1. S substituting for Cu at the (211) twin boundary in θ-CuAl2, 1.36 solute atoms per nm²: r²SCAN (remark: may include another fault beside the boundary) minimum S-Al distance 2.34 angstrom, Δδ_n (normal expansion, relative to clean GB) 0.13 angstrom
2. cubic scandium trialuminide (Pm-3m), sulfur trapped by the scandium vacancy, S next to 4 Al and 1 Sc: r²SCAN minimum S-Al distance 2.35 angstrom, minimum S-Sc distance 2.83 angstrom, off-center displacement of S from the vacancy at the nearest ideal Sc site 1.24 angstrom